{"compound": "gas-phase reaction Ir(allyl)(CO)3 → Ir(allyl)(CO)2 + CO", "method": "r²SCAN-D4//PBE0-D3(BJ)", "remark": "not checked against measurements", "enthalpy of bond dissociation at 298 K [kJ mol⁻¹]": 93.0}